{"compound": "tetragonal K2BaTa2O7", "space_group": "I4/mmm, tetragonal", "system": "at a pressure of 8 GPa", "method": "DFT-r2SCAN", "calculated lowest direct band-gap energy E_dir [eV]": 2.964}
{"compound": "CuAuSn", "space_group": "I4/mmm", "system": "+1.5% biaxial strain in the (001) plane", "method": "DFT-PBEsol", "volume [Å^3/atom]": 18}
{"compound": "cubic CdZrCu4", "space_group": "F-43m, cubic", "method": "WC", "calculated band-gap energy [eV]": 0.0}
{"compound": "AgInTeSe", "space_group": "P1", "method": "DFT-r2SCAN", "volume [Å^3/atom]": 25}
{"compound": "rhombohedral Bi4Se2S", "space_group": "R-3m, rhombohedral", "system": "at a pressure of 1.5 GPa", "method": "HSE06+D3(BJ)", "calculated band-gap energy [eV]": 0.0}
{"compound": "tetragonal MgLaAgSi2", "space_group": "I-4m2, tetragonal", "method": "DFT-PBEsol", "electrical resistivity at 300 K [uOhm cm]": 37}
{"compound": "tetragonal Cd4Cu", "space_group": "I4/mmm, tetragonal", "system": "constrained to the Au4Cu lattice", "method": "DFT-HSE06", "N(E) within ~0.2 eV of EF [states/eV per atom]": 0.236}
{"compound": "tetragonal LaZrBi", "space_group": "P4/nmm, tetragonal", "method": "MACE-MPA-0 (machine-learned potential)", "K0 [GPa]": 66}
{"compound": "rhombohedral ordered Sr0.25Ca0.75S", "space_group": "R-3m, rhombohedral", "method": "DFT-r2SCAN", "ρ [g/cm3]": 2.885, "mean distance to the closest neighbouring atom [angstrom]": 2.879, "a-axis lattice constant [angstrom]": 4.089, "unit-cell edge length c [angstrom]": 40.09, "mean distance between the calcium site and the 6 closest atoms [angstrom]": 2.866}
{"compound": "cubic Sr2AlAsO6", "space_group": "Fm-3m, cubic", "system": "uniaxial [111] strain of +2%", "method": "r²SCAN+D3(BJ)-ATM", "volume [Å^3/atom]": 11}
{"compound": "hexagonal Zr4C2SbP", "space_group": "P-6m2, hexagonal", "method": "DFT-PBEsol", "electrical resistivity at 300 K [uOhm cm]": 73}
{"compound": "trigonal ZrWS2Te2", "space_group": "P3m1, trigonal", "method": "r²SCAN+rVV10", "ρ [g/cm3]": 6.878, "mean distance to the closest neighbouring atom [angstrom]": 2.602, "a-axis lattice constant [angstrom]": 3.534, "unit-cell edge length c [angstrom]": 13.27, "mean distance between the zirconium site and the 3 closest atoms [angstrom]": 2.510}
{"compound": "AlInSi2S6", "space_group": "Cm", "system": "+2.4% uniaxial strain along [100]", "method": "r²SCAN+D3(BJ)", "a-axis lattice constant [angstrom]": 12.42, "length of lattice vector b [angstrom]": 3.461, "unit-cell edge length c [angstrom]": 9.795, "ρ [g/cm3]": 3.083, "mean distance to the closest neighbouring atom [angstrom]": 2.218, "shortest bond length from In to its first coordination sphere [angstrom]": 2.646}
{"compound": "monoclinic ordered In2Si1.5Ge0.5O7", "space_group": "Pm, monoclinic", "method": "DFT-r2SCAN", "me* [m_0]": 0.32}
{"compound": "Zr4PtGe", "space_group": "I422", "method": "DFT (LDA)", "N(E) within ~0.2 eV of EF [states/eV per atom]": 0.993}
{"compound": "NiAs-type titanium(II) selenide", "method": "DFT-HSE06", "remark": "without LO-TO splitting", "top zone-centre optical mode [cm-1]": 279}
{"compound": "TlInPbBr2I2", "space_group": "Cm", "method": "DFT-r2SCAN", "formation enthalpy [eV atom⁻¹]": -0.9}
{"compound": "Pb5CdS6", "space_group": "P-3m1", "method": "SevenNet-l3i5 (machine-learned potential)", "formation enthalpy [eV atom⁻¹]": -0.5}
{"compound": "orthorhombic CoNiAgCu", "space_group": "Pmm2, orthorhombic", "method": "DFT-r2SCAN", "magnetization M [μ_B/atom]": 0.6}
{"compound": "trigonal RbCdBiI6", "space_group": "P312, trigonal", "system": "at a pressure of 1.5 GPa", "method": "PET-MAD-S 1.6 (machine-learned potential)", "volume [Å^3/atom]": 42}
{"compound": "tetragonal B3N2P", "space_group": "I-4m2, tetragonal", "system": "+1.5% (110) biaxial strain, out-of-plane dimension fixed", "method": "GAM", "calculated lowest direct band-gap energy E_dir [eV]": 1.856}
{"compound": "In3AlN3Sb", "space_group": "P3m1", "method": "DFT-r2SCAN", "formation enthalpy [eV atom⁻¹]": -0.1}
{"compound": "tetragonal Hf3Nb5Ru4", "space_group": "I4/mmm, tetragonal", "system": "uniaxial [001] strain of +2%", "method": "DFT-r2SCAN", "remark": "doubtful", "strain energy per atom [meV per atom]": 2.036}
{"compound": "rhombohedral HfNb3S6", "space_group": "R-3, rhombohedral", "method": "DFT-HSE06", "ρ [g/cm3]": 5.101, "mean distance to the closest neighbouring atom [angstrom]": 2.436, "a-axis lattice constant [angstrom]": 9.269, "unit-cell edge length c [angstrom]": 17.05, "average distance from the S site to the atoms in its nearest-neighbour shell [angstrom]": 2.519}
{"compound": "rhombohedral RbReCl6", "space_group": "R-3, rhombohedral", "method": "DFT-PBEsol", "c13 [GPa]": 7.48, "c33 [GPa]": 26.80, "c44 [GPa]": 6.30, "highest spin moment of any atom [μ_B]": 1.252, "Poisson's ratio νH in the Hill approximation": 0.301, "longitudinal wave speed cL in a polycrystal [km s⁻¹]": 2.192}
{"compound": "tetragonal TiCoSi", "space_group": "P4/nmm, tetragonal", "system": "at a pressure of 15 GPa", "method": "DFT-r2SCAN", "lowest optical phonon frequency at Γ (imaginary shown as negative) [cm-1]": 186.0}
{"compound": "trigonal Hf2ZrS3Se3", "space_group": "P3m1, trigonal", "system": "at a pressure of 1 GPa", "method": "HSE06+D3", "calculated band-gap energy [eV]": 0.9}
{"compound": "tetragonal ZnGa2SnN4", "space_group": "I-42m, tetragonal", "method": "evGW0@PBEsol", "calculated band-gap energy [eV]": 1.8}
{"compound": "rhombohedral Ga3AlBN5", "space_group": "R3m, rhombohedral", "method": "DFT-PBEsol", "c13 [GPa]": 102.0, "c33 [GPa]": 486.1, "c44 [GPa]": 92.68, "Poisson's ratio νH in the Hill approximation": 0.368, "HV (empirical estimate) [GPa]": 9.068}
{"compound": "tetragonal ordered Cs0.5K0.5NaTe", "space_group": "P4mm, tetragonal", "method": "DFT-r2SCAN", "reciprocal of the direction-averaged inverse hole effective mass [m_0]": 1.043}
{"compound": "monoclinic ordered Al0.5In0.5P0.25As0.25Sb0.5", "space_group": "Cm, monoclinic", "method": "DFT-HSE06", "lowest optical phonon frequency at Γ (imaginary shown as negative) [cm-1]": 41.30}
{"compound": "triclinic HfAu4Zn", "space_group": "P-1, triclinic", "method": "DFT-PBEsol", "N(E) within ~0.4 eV of EF [states/eV per atom]": 0.307}